* wurtzite gallium nitride, defect pair of a S atom occupying a N lattice site and a Cd atom occupying a Ga lattice site (SN–CdGa), charge +1, spin 1/2, about C1 symmetry, nucleus: Ga with 4 N at 1.92 to 1.96 Å, 5.21 Å from the atom with the most spin: DD-PBE0 on HSE06 geometries ⁶⁹Ga quadrupole coupling constant -6.92 MHz, integrated spin magnetization in the atom's Voronoi volume 0.002 electrons